{"compound": "tetragonal Ba2ZnF6", "space_group": "I4/mmm", "system": "-2% (110) biaxial strain", "method": "hybrid DFT (HSE06)", "computed minimum direct band gap [eV]": 8.008, "strain energy [meV atom⁻¹]": 3.722, "mean in-plane normal stress in the tension-positive convention [GPa]": -1.731}